Formula  Space group  Case  Theory  Result
FrCs3Br4  Cmmm  -1.5% biaxial strain in the (010) plane  r²SCAN+D3(BJ)-ATM  lowest optical phonon frequency at Γ (imaginary shown as negative) 19.86 cm⁻¹; ε∞ (isotropic average) 2.534; isotropically averaged refractive index n(λ → ∞) 1.592
V2LuYO8  No. 82  -  r2SCAN meta-GGA  hole conductivity effective mass (directional harmonic mean) 2.172 mₑ